Simulation summary

| formula | symmetry | case | functional | resistivity at 300 K [μΩ cm] |
|---|---|---|---|---|
| RuPdNi2Si2 | P4mm | - | PBEsol | 48 |
| GaZnCu$_6$ | P$\bar{6}$m2 | - | PBEsol | 4 |
| TaScB$_4$ | P6/mmm | at the lattice parameters of ScVB$_4$ | r²SCAN | 6 |
| ZnCuBaAs$_2$ | I$\bar{4}$m2 | - | PBEsol | 42 |
| VNb$_2$HfN$_4$ | P3m1 | - | PBEsol | 29 |
| NiRu2Al3 | P-3m1 | - | r²SCAN | 4 |
| CuAgLi | Imm2 | - | r²SCAN | 5 |
| LiSr$_2$Si | Amm2 | - | PBEsol | 90 |